[HSE06] tetragonal LiLuF₄, (0 0 1) facet, 10.5 Å thick layer: surface energy = 0.7 J/m^2
[HSE06] KTl (space group P63/mmc), (10-10) surface, 13.9 Å film (remark: doubtful: it includes the strain energy of another functional's geometry): surface energy = 0.3 J/m^2
[TM] La4Br5Cl (space group C2/m), (010) surface, 6.0 Å film (remark: doubtful: it includes the strain energy of another functional's geometry): surface energy = 0.5 J/m^2
[PBEsol] tetragonal CaNiO₃ (space group I4/mcm, #140), (1 0 0) facet, 5.0 Å thick layer: surface energy = 0.8 J/m^2
[PBEsol] orthorhombic Ca₃Mg₂Ga (space group Cmmm, #65), (0 1 0) facet, 16.1 Å thick layer: surface energy = 0.7 J/m^2
[r²SCAN] tetragonal Ti₂Pd₂Ag (space group P4/mbm, #127), (1 0 0) facet, 14.8 Å thick layer: surface energy = 2.0 J/m^2
[HSEsol] Co3Zn (space group R-3m), (10-10) surface, 6.5 Å film (remark: doubtful: it includes the strain energy of another functional's geometry): surface energy = 2.0 J/m^2
[PBEsol] rhombohedral Sc₂Te₃ (space group R3̄, #148), (101̄0) facet, 8.1 Å thick layer: surface energy = 0.6 J/m^2
[EAM (force field)] tetragonal PtNi₃ (space group I4/mmm, #139), (1 0 0) facet, 9.0 Å thick layer: surface energy = 2.3 J/m^2
[HISS] hexagonal GdPt₂In (space group P6₃/mmc, #194), (101̄0) facet, 7.9 Å thick layer (remark: doubtful: it includes the strain energy of another functional's geometry): surface energy = 1.7 J/m^2
[rev-vdW-DF2] tetragonal VMoRu (space group P4/nmm, #129), (1 0 1) facet, 11.5 Å thick layer (remark: doubtful: it includes the strain energy of another functional's geometry): surface energy = 3.2 J/m^2
[PBEsol] trigonal RbLiPbCl₆ (space group P312, #149), (112̄0) facet, 13.2 Å thick layer: surface energy = 0.2 J/m^2
[r2SCAN+rVV10] tetragonal Pd₂NiAu (space group P4/mmm, #123), (1 1 0) facet, 3.9 Å thick layer (remark: doubtful: it includes the strain energy of another functional's geometry): surface energy = 2.0 J/m^2
[vdW-DF2] Y6C2PS3 (space group C2/m), (010) surface, 5.6 Å film (remark: doubtful: it includes the strain energy of another functional's geometry): surface energy = 1.8 J/m^2
[WC] tetragonal TiVC (space group I4̄2d, #122), (1 1 0) facet, 4.8 Å thick layer (remark: doubtful: it includes the strain energy of another functional's geometry): surface energy = 3.3 J/m^2
[PBEsol] rhombohedral AgSnBi (space group R3̄m, #166), (112̄0) facet, 4.5 Å thick layer: surface energy = 0.5 J/m^2
[PBEsol] ZnHfN2 (space group P3m1), (11-20) surface, 8.1 Å film: surface energy = 1.7 J/m^2
[MS0] monoclinic FeAuSb₄ (space group P2₁/c, #14), (0 0 1) facet, 12.9 Å thick layer (remark: doubtful: it includes the strain energy of another functional's geometry): surface energy = 0.6 J/m^2
[SevenNet-l3i5 (machine-learned potential)] Fe4B3 (space group C2/c), (001) surface, 7.4 Å film: surface energy = 3.0 J/m^2
[SevenNet-l3i5 (machine-learned potential)] cubic YScAgCu (space group F4̄3m, #216), (1 1 0) facet, 7.2 Å thick layer: surface energy = 0.8 J/m^2
[r²SCAN] tetragonal HfTiNbPd (space group P4mm, #99), (1 1 0) facet, 9.2 Å thick layer: surface energy = 2.0 J/m^2
[HSE03] tetragonal Ti₃CuZn₂ (space group P4/mmm, #123), (1 1 0) facet, 3.9 Å thick layer (remark: doubtful: it includes the strain energy of another functional's geometry): surface energy = 1.8 J/m^2
[r2SCAN+rVV10] orthorhombic VCr (space group Cmmm, #65), (0 1 0) facet, 8.3 Å thick layer (remark: doubtful: it includes the strain energy of another functional's geometry): surface energy = 3.2 J/m^2
[PBEsol] tetragonal MgZr₂As₂ (space group P4/mbm, #127), (1 0 0) facet, 14.6 Å thick layer: surface energy = 1.6 J/m^2
[MACE-MPA-0 (machine-learned potential)] tetragonal Ni₃ZnAl₂ (space group P4/mmm, #123), (1 1 0) facet, 4.1 Å thick layer: surface energy = 1.6 J/m^2
[WC] tetragonal Pb₃Sn₂S₃Se₂ (space group I4mm, #107), (1 1 0) facet, 8.9 Å thick layer (remark: doubtful: it includes the strain energy of another functional's geometry): surface energy = 0.3 J/m^2
[PET-MAD-S 1.6 (machine-learned potential)] hexagonal Sc₂AsTe (space group P6₃/mmc, #194), (112̄0) facet, 9.8 Å thick layer: surface energy = 1.1 J/m^2
[PET-OMat-S (machine-learned potential)] Rb2HgGeSe4 (space group I-42m), (001) surface, 13.8 Å film: surface energy = 0.4 J/m^2
[AM05] HfTiGe4 (space group Amm2), (010) surface, 5.6 Å film (remark: doubtful: it includes the strain energy of another functional's geometry): surface energy = 1.8 J/m^2
[r²SCAN] orthorhombic IrPTe (space group Pbca, #61), (0 0 1) facet, 18.3 Å thick layer: surface energy = 0.7 J/m^2
[HSE12] orthorhombic V₄NiGa (space group Cmmm, #65), (0 1 0) facet, 18.6 Å thick layer (remark: doubtful: it includes the strain energy of another functional's geometry): surface energy = 3.8 J/m^2
[PET-MAD-S 1.6 (machine-learned potential)] monoclinic CaZr₅N₆ (space group C2/m, #12), (0 1 0) facet, 14.6 Å thick layer: surface energy = 3.3 J/m^2